Computed values

- methylated amorphous SiO₂ with 2.8 × 10¹⁴ Si-CH₃/cm² and 1.4 × 10¹⁴ OH/cm² (SiOCH model), reaction RuCpEt(CO)2 → Ru(C5H5)Et(CO)* + CO (RuCpEt(CO)2 = dicarbonyl(cyclopentadienyl)(ethyl)ruthenium) at a full inhibitor layer of acetic acid (bound by AcOH + OH* → C2H3O2* + H2O; 0.7 per nm²), A = 1.45 nm² per cell: rev-vdW-DF2//r2SCAN+rVV10 (remark: not checked against measurements; from a constrained structure, not a true saddle; one patch of a glass that a learned potential made; the slab may have a lower form) transition-state energy relative to the separated reactants 1.77 eV, barrier height measured from the adsorbed state 2.30 eV, increase in TS energy caused by the inhibitor, relative to the uninhibited surface, each at its best site 0.38 eV